Simulation summary

LiZn2BO4 (I-42m) was studied in r²SCAN, where its mass per unit volume equals 4.64 g/cm3, its decomposition energy ΔE_d (compound minus competing phases) equals 32 meV/atom and its atomization energy per atom equals 4.83 eV atom⁻¹. Within r²SCAN, Zn₂Al (P6₃/mmc) is found to have a mass per unit volume of 5.79 g/cm3, an atomization energy per atom of 2.13 eV atom⁻¹ and an electronic density of states at the Fermi level N(E_F) of 0.348 per eV per atom. Within r²SCAN+rVV10, CaSn3S4 (Cmc21) is found to have a mass per unit volume of 4.57 g/cm3 and an atomization energy per atom of 4.08 eV atom⁻¹. Within r²SCAN+rVV10, LaBi₃S₆ (Pmn2₁) is found to have a mass per unit volume of 6.37 g/cm3, a decomposition energy ΔE_d (compound minus competing phases) of 10 meV/atom and an atomization energy per atom of 4.00 eV atom⁻¹. Within r²SCAN+rVV10, RbCuSc₂Se₄ (Cmcm) is found to have a mass per unit volume of 4.92 g/cm3, a decomposition energy ΔE_d (compound minus competing phases) of 28 meV/atom and an atomization energy per atom of 4.60 eV atom⁻¹. Na₅SbS₄Cl₂ (Amm2) was studied in r²SCAN+rVV10, where its mass per unit volume equals 2.40 g/cm3, its decomposition energy ΔE_d (compound minus competing phases) equals 33 meV/atom and its atomization energy per atom equals 3.26 eV atom⁻¹. Within r²SCAN, Li₄CuAs₂ (R3m) is found to have a mass per unit volume of 3.80 g/cm3, a decomposition energy ΔE_d (compound minus competing phases) of 32 meV/atom, an atomization energy per atom of 2.90 eV atom⁻¹ and an electronic density of states at the Fermi level N(E_F) of 0.29 per eV per atom. TaO₂(ClO₂) (Cc) was studied in r²SCAN+rVV10, where its mass per unit volume equals 5.49 g/cm3, its decomposition energy ΔE_d (compound minus competing phases) equals 229 meV/atom and its atomization energy per atom equals 5.16 eV atom⁻¹. CaAu₄Zn₂ (I4/mmm) was studied in r²SCAN, where its mass per unit volume equals 12.46 g/cm3, its decomposition energy ΔE_d (compound minus competing phases) equals -4 meV/atom, its atomization energy per atom equals 3.17 eV atom⁻¹ and its electronic density of states at the Fermi level N(E_F) equals 0.29 per eV per atom. Li₂NiP₂ (Immm) was studied in r²SCAN, where its mass per unit volume equals 3.20 g/cm3, its atomization energy per atom equals 3.50 eV atom⁻¹ and its electronic density of states at the Fermi level N(E_F) equals 0.496 per eV per atom. Within vdW-DF3-opt2, InOI (Pca2₁) is found to have a mass per unit volume of 5.14 g/cm3 and a decomposition energy ΔE_d (compound minus competing phases) of 123 meV/atom. Within r²SCAN+rVV10, rock-salt KBr (Fm3̄m) is found to have a mass per unit volume of 2.83 g/cm3, a decomposition energy ΔE_d (compound minus competing phases) of -303 meV/atom and an atomization energy per atom of 3.18 eV atom⁻¹. Experimentally, KBr (Fm-3m) has a density of 2.75 g/cm³ (rocksalt) and a cohesive energy of 3.08 eV per atom (NaCl type).